First-principles data

We ran r2SCAN meta-GGA on zinc substituting for aluminum neighboring an aluminum-site vacancy in α-alumina (space group R$\bar{3}$c) (ground-state structure at each charge state q) (remark: the spin is unsure; not checked against measurements) and found that its (-1/-2) defect level above the top of the valence band is 1.17 eV, its dε(-1/-2)/dP, referenced to the VBM is 6 meV/GPa and its d(E$_{C}$ − E$_{T}$)/dp, -1/-2 level is 44 meV/GPa.

We ran r2SCAN meta-GGA on an aluminum substitutional neighboring a sulfur substitutional in diamond-cubic germanium (ground-state structure at each charge state q) and found that its (+1/0) defect level above the top of the valence band is 0.20 eV, its dε(+1/0)/dP, referenced to the VBM is 18 meV/GPa and its d(E$_{C}$ − E$_{T}$)/dp, +1/0 level is 29 meV/GPa.

When barium substituting for indium in wurtzite indium nitride (space group P6$_{3}$mc) is calculated with HSE06 hybrid DFT (remark: an unsure finite-size correction; a charge may not be stable; this method missed its lab check), the (0/-1) defect level above the top of the valence band is 0.59 eV and the (0/-1) defect level below the bottom of the conduction band is 0.09 eV.

When gold substituting for germanium in rutile germanium dioxide (μ$_{tot}$(q = 0) = 1 μB, μ$_{tot}$(q = -1) = 2 μB) is calculated with r2SCAN meta-GGA (remark: this method missed its lab check), the (0/-1) defect level above the top of the valence band is 1.91 eV and the (0/-1) defect level below the bottom of the conduction band is 0.59 eV.

We ran HSE06 hybrid DFT on C on Si's site next to C on Si's site in beta-Si3N4 (space group P63/m) (net spin 1 μB at charge +1 and 0 μB at charge 0, in a metastable form at charge +1) (remark: the pair isn't bound at some charges) and found that its (+1/0) defect level above the top of the valence band is 0.70 eV and its (+1/0) defect level below the bottom of the conduction band is 5.07 eV.

When a nitrogen substitutional neighboring a sulfur substitutional in diamond cubic silicon (μ$_{tot}$(q = +1) = 0 μB, μ$_{tot}$(q = 0) = 1 μB) is calculated with HISS (remark: depends on the cell's size; this method missed its lab check), the (+1/0) defect level above the top of the valence band is 1.36 eV and the (+1/0) defect level below the bottom of the conduction band is 0.06 eV.

When silver substituting for zinc in sphalerite (zinc sulfide) (μ$_{tot}$(q = 0) = 1 μB, μ$_{tot}$(q = -1) = 0 μB) is calculated with r2SCAN meta-GGA (remark: this method missed its lab check), the (0/-1) defect level above the top of the valence band is 0.40 eV and the (0/-1) defect level below the bottom of the conduction band is 2.31 eV. In experiments on ZnS (phase not stated), the defect level above the valence band is 720 meV, or 0.72 eV (for Ag, acceptor).

We ran DD-RSH-CAM on platinum substituting for boron in zinc-blende boron phosphide (space group F$\bar{4}$3m) (remark: spin-orbit coupling matters here, and is left out; less sure for a partly filled d or f shell; a charge may not be stable) and found that its (+2/+1) defect level above the top of the valence band is 0.06 eV and its (+2/+1) defect level below the bottom of the conduction band is 1.89 eV.

When self-trapped holes (a peroxide at charge +2) in amorphous In-Ga-Zn oxide (In:Ga:Zn = 5:1:3) (residing within a few Å of oxygen at the upper edge of the valence band, initially bound to zinc at 1.89 Å and to indium at 2.07, 2.24 and 2.24 Å) is calculated with DD-PBE0 (remark: a learned potential made the glass; not checked against measurements, and a related check on crystals missed; one site in one model), the (+2/0) defect level above the top of the valence band is 1.17 eV.

We ran r2SCAN meta-GGA on titanium substituting for silicon neighboring a silicon-site vacancy in 4H-silicon carbide (at the h site of Si and the k site of Si, spin moment 2 μB in charge state -2 and 1 μB in charge state -3) (remark: this method missed its lab check) and found that its (-2/-3) defect level above the top of the valence band is 2.25 eV and its (-2/-3) defect level below the bottom of the conduction band is 0.35 eV.

We ran HSE06 hybrid DFT on calcium substituting for gallium neighboring tin substituting for gallium in wurtzite gallium nitride (ground-state structure at each charge state q) (remark: not checked against measurements) and found that its (+1/0) defect level above the top of the valence band is 0.26 eV, its dε(+1/0)/dP, referenced to the VBM is -3 meV/GPa and its d(E$_{C}$ − E$_{T}$)/dp, +1/0 level is 41 meV/GPa.

We ran r2SCAN meta-GGA on titanium substituting for indium neighboring an indium-site vacancy in bixbyite indium oxide (space group Ia$\bar{3}$) (at In sites with 6 O neighbors (average 2.18 Å) and 6 O neighbors (average 2.19 Å), spin moment 1 μB in the -1 charge state and 0 μB in the -2 charge state, with the -1 charge state in a metastable structure) (remark: one charge is never the lowest (negative U); this method missed its lab check) and found that its (-1/-2) defect level above the top of the valence band is 0.82 eV and its (-1/-2) defect level below the bottom of the conduction band is 0.85 eV.